Q: What does r²SCAN give for TaIr3 on 6H-SiC(000-1)?
A: The interface energy is 1.57 J m-2.

Q: What does r2SCAN+rVV10 with HSE06 band edges give for a tetragonal MoSi2(001) contact on monoclinic ZrSe3(001) (remark: this method failed a lab check: a barrier's change between two metals on one substrate)?
A: The E_c − E_F at the interface is 0.14 eV and the E_F − E_v at the interface is 0.81 eV.

Q: What does r2SCAN+rVV10 give for the Ti-terminated Ti2AlN(0001)–Ni(001) interface (remark: this method failed its lab check)?
A: The interfacial work of separation is 5.88 J m-2 and the W_adh (upper limit 2 × metal surface energy) is 5.83 J m-2.

Q: What does HSE06 give for tetragonal Ga2AsP(100) [zincblende (110)] with a cubic AlAs(110) overlayer, coincidence cell 3 (remark: this method missed its lab check)?
A: The ΔE_v (AlAs relative to Ga2AsP) is -0.29 eV and the ΔE_c (AlAs relative to Ga2AsP) is -0.08 eV.

Task: estimate the HSE06 + spin-orbit coupling result for the In0.0625Al0.5Ga0.4375N/Ga0.75Al0.25N heterojunction grown on GaN(0001).
Answer: ΔE_c (Ga0.75Al0.25N relative to In0.0625Al0.5Ga0.4375N) -0.084 eV, calculated bandgap of In0.0625Al0.5Ga0.4375N 3.799 eV and calculated bandgap of Ga0.75Al0.25N 3.683 eV

Q: What does r2SCAN+rVV10 give for SnSe(010) [Cmcm] on hexagonal Sc2O2S(0001)?
A: The interfacial work of separation is 0.44 J m-2, the d_min (film–substrate) is 3.03 Å and the interfacial dipole energy is -0.10 eV.

Task: estimate the r2SCAN+rVV10 result for P63/mmc Hf(0001) on Pm-3m LaAlO3(110) (remark: this method failed a lab check: work of separation).
Answer: interfacial work of separation 2.31 J m-2

Q: What does r2SCAN+rVV10 give for cubic Pt(111) on cubic YRh2(111)?
A: The interfacial work of separation is 4.67 J m-2, the d_min (film–substrate) is 2.65 Å and the work function of Pt minus that of YRh2 is 2.18 eV.